Simulation summary

Within LAK on r2SCAN geometries, cubic BN (F-43m) with S on 3.12% of the N sites (2.7×10²¹ cm⁻³) (periodic array of neutral dopants, at the undoped r2SCAN lattice, no spin-orbit coupling) (remark: not checked against measurements) is found to have a ΔE of the lowest split CBM level (doped minus undoped) of -0.343 eV, a spectral weight of the lowest level of the split conduction band edge of 33 %, a doping-induced shift of the second-lowest level of the split conduction band edge of -0.258 eV and a spectral weight of the second-lowest level formed by splitting of the conduction band edge Ec of 66 %.
ZnSe (F-43m) with Ga replacing 1.56% of the Zn atoms (3.4×10²⁰ cm⁻³) (without spin-orbit coupling, periodic arrangement of neutral dopant atoms, undoped bulk r2SCAN cell dimensions) was studied in r2SCAN (remark: not checked against measurements), where its ΔE of the lowest split CBM level (doped minus undoped) equals -0.100 eV, its spectral weight of the lowest level of the split conduction band edge equals 90 %, its doping-induced shift of the second-lowest level of the split conduction band edge equals 0.559 eV and its spectral weight of the second-lowest level formed by splitting of the conduction band edge Ec equals 9 %.
Within HSE06 on r2SCAN geometries, GaAs (F-43m) with 6.25% of the Ga atoms replaced by Pb (1.4×10²¹ cm⁻³) (without spin-orbit coupling, periodic arrangement of neutral dopant atoms, undoped bulk r2SCAN cell dimensions) (remark: not checked against measurements; its carriers are neither clearly free nor bound; the conduction band edge is ill-defined) is found to have an energy shift upon doping of the lowest majority-spin level of the split conduction band minimum of -0.555 eV, a spectral weight of the lowest-energy component of the split conduction band edge Ec for majority-spin electrons of 46 %, a change in energy on doping of the second-lowest component of the split majority-spin conduction band edge of 0.160 eV and a spectral weight of the second-lowest level into which the conduction band edge splits, majority spin of 52 %.
InP (F-43m) with 6.25% of the In atoms replaced by Pb (1.2×10²¹ cm⁻³) (regular array of uncharged dopant atoms, r2SCAN+rVV10-optimized cell of the undoped host, spin-orbit effects omitted) was studied in TASK on r2SCAN geometries (remark: not checked against measurements; its carriers are neither clearly free nor bound; the conduction band edge is ill-defined), where its shift upon doping of the lowest component of the split minority-spin CBM equals -0.573 eV, its spectral wt. (lowest CB-edge sublevel, minority spin) equals 52 %, its ΔE on doping, 2nd-lowest split CBM level (minority spin) equals 0.360 eV and its minority-spin spectral weight carried by the second-lowest level arising from the splitting of the conduction band minimum (CBM) equals 46 %.
InSb (F-43m) with S replacing 3.12% of the Sb atoms (4.5×10²⁰ cm⁻³) (regular array of uncharged dopant atoms, r2SCAN+rVV10-optimized cell of the undoped host, spin-orbit effects omitted) was studied in TASK on r2SCAN geometries (remark: not checked against measurements), where its ΔE of the lowest split CBM level (doped minus undoped) equals -0.216 eV, its spectral weight of the lowest level of the split conduction band edge equals 88 %, its doping-induced shift of the second-lowest level of the split conduction band edge equals 0.573 eV and its spectral weight of the second-lowest level formed by splitting of the conduction band edge Ec equals 9 %.
ZnTe (F-43m) with Ga replacing 3.12% of the Zn atoms (5.6×10²⁰ cm⁻³) (regular array of uncharged dopant atoms, r2SCAN+rVV10-optimized cell of the undoped host, spin-orbit effects omitted) was studied in LAK on r2SCAN geometries (remark: not checked against measurements; the conduction band edge is ill-defined), where its shift upon doping of the lowest component of the split minority-spin CBM equals -0.313 eV, its spectral wt. (lowest CB-edge sublevel, minority spin) equals 31 %, its ΔE on doping, 2nd-lowest split CBM level (minority spin) equals 0.054 eV and its minority-spin spectral weight carried by the second-lowest level arising from the splitting of the conduction band minimum (CBM) equals 66 %.
BAs (F-43m) with 3.12% of the B atoms replaced by C (1.1×10²¹ cm⁻³) (without spin-orbit coupling, periodic arrangement of neutral dopant atoms, undoped bulk r2SCAN cell dimensions) was studied in TASK on r2SCAN geometries (remark: not checked against measurements; its carriers are neither clearly free nor bound), where its ΔE of the lowest split CBM level (doped minus undoped) equals -0.208 eV, its spectral weight of the lowest level of the split conduction band edge equals 57 %, its doping-induced shift of the second-lowest level of the split conduction band edge equals -0.034 eV, its spectral weight of the second-lowest level formed by splitting of the conduction band edge Ec equals 32 %, its doping-induced shift of the third-lowest sublevel of the split conduction band edge equals 0.667 eV and its spectral weight of the third-lowest CBM-derived level equals 10 %.
heavily sulfur-doped germanium (Fd-3m, 3.12% of sites substituted, 1.4×10²¹ cm⁻³) (periodic charge-neutral doping, pristine r2SCAN lattice constants, SOC not included, using the L-valley conduction band edge) was studied in r2SCAN (remark: not checked against measurements; its carriers are neither clearly free nor bound; the conduction band edge is ill-defined), where its ΔE of the lowest split CBM level (doped minus undoped) equals -0.784 eV, its spectral weight of the lowest level of the split conduction band edge equals 20 %, its doping-induced shift of the second-lowest level of the split conduction band edge equals -0.071 eV and its spectral weight of the second-lowest level formed by splitting of the conduction band edge Ec equals 72 %.
Within TASK on r2SCAN geometries, GaSb (F-43m) with O replacing 3.12% of the Sb atoms (5.5×10²⁰ cm⁻³) (periodic charge-neutral dopants, lattice of the undoped crystal from vdW-corrected r2SCAN (rVV10), site point group 3m, no spin-orbit coupling) (remark: not checked against measurements; another form is close in energy, and other methods may prefer it; its carriers are neither clearly free nor bound; the conduction band edge is ill-defined) is found to have a ΔE of the lowest split CBM level (doped minus undoped) of -0.938 eV, a spectral weight of the lowest level of the split conduction band edge of 33 %, a doping-induced shift of the second-lowest level of the split conduction band edge of 0.105 eV, a spectral weight of the second-lowest level formed by splitting of the conduction band edge Ec of 37 %, a doping-induced shift of the third-lowest sublevel of the split conduction band edge of 0.170 eV and a spectral weight of the third-lowest CBM-derived level of 13 %.
bismuth-doped diamond (Fd-3m, 1.56% of C sites substituted, 2.8×10²¹ cm⁻³) (without spin-orbit coupling, periodic arrangement of neutral dopant atoms, undoped bulk r2SCAN cell dimensions) was studied in TASK on r2SCAN geometries (remark: not checked against measurements; its carriers are neither clearly free nor bound), where its ΔE of the lowest split CBM level (doped minus undoped) equals -0.257 eV, its spectral weight of the lowest level of the split conduction band edge equals 40 %, its doping-induced shift of the second-lowest level of the split conduction band edge equals -0.172 eV and its spectral weight of the second-lowest level formed by splitting of the conduction band edge Ec equals 45 %.
2H-MoS2 (P63/mmc) with Hf on 4.17% of the Mo sites (7.7×10²⁰ cm⁻³) (bulk layered crystal, periodic array of neutral dopants, at the undoped r2SCAN+rVV10 lattice, no spin-orbit coupling) was studied in r2SCAN on r2SCAN+rVV10 geometries (remark: not checked against measurements; its carriers just fill a band of the ordered array, and might be free in a random alloy), where its ΔE of the lowest split CBM level (doped minus undoped) equals 0.010 eV, its spectral weight of the lowest level of the split conduction band edge equals 59 %, its doping-induced shift of the second-lowest level of the split conduction band edge equals 0.091 eV and its spectral weight of the second-lowest level formed by splitting of the conduction band edge Ec equals 35 %.
Within LAK on r2SCAN+rVV10 geometries, γ-InSe (R3m) with Br on 6.25% of the Se sites (1.1×10²¹ cm⁻³) (bulk layered crystal, periodic array of neutral dopants, site beside 3 In (in its layer's upper half, along z), at the undoped r2SCAN+rVV10 lattice, site symmetry 3m, no spin-orbit coupling) (remark: not checked against measurements; another form is close in energy, and other methods may prefer it; its carriers are neither clearly free nor bound; the conduction band edge is ill-defined) is found to have a shift upon doping of the lowest component of the split minority-spin CBM of -0.063 eV, a spectral wt. (lowest CB-edge sublevel, minority spin) of 83 %, a ΔE on doping, 2nd-lowest split CBM level (minority spin) of 0.183 eV and a minority-spin spectral weight carried by the second-lowest level arising from the splitting of the conduction band minimum (CBM) of 16 %.